First-principles data

When rock-salt TiN (Fm-3m) (-2.4% uniaxial strain along [110]) is calculated with SevenNet-0 (machine-learned potential), the total energy per atom referenced to zero strain is 5.400 meV atom⁻¹ and the uniaxial stress (+ tensile, − compressive) is -7.616 GPa.
We ran PBEsol on hexagonal Li3P (+2% biaxial strain in the (0001) plane) and found that its total energy per atom referenced to zero strain is 3.691 meV atom⁻¹ and its average in-plane stress (σxx + σyy)/2 (tensile > 0) is 2.278 GPa.